First-principles data

P1 S3 Y4 in Cmmm, #65 by r²SCAN => electronic DOS at the Fermi energy 0.40 per eV per atom
Br2 Ge1 Sr4 Te1 in P2/m, #10 by r2SCAN+rVV10 => ⟨V_Bader⟩(Sr) 21.8 Å3, ⟨V_Bader⟩(Ge) 50.6 Å3, ⟨V_Bader⟩(Te) 52.7 Å3, ⟨V_Bader⟩(Br) 44.3 Å3
Cr2 Ru1 Se4 in P-1, #2 by r²SCAN => effective mass of electrons at an angle of 8° to [01−1] 2.5 m0, electron effective mass at 20° from the normal to the bc plane 5.3 m0, effective mass of electrons at an angle of 16° to [1−1−1] 7.6 m0
Al3 Ba1 Zn2 in P6/mmm, #191 by r²SCAN => C_abs/V of a small sphere in water (400–700 nm) 12 μm²/μm³, C_abs/V of a small sphere in water (700–1350 nm) 4.7 μm²/μm³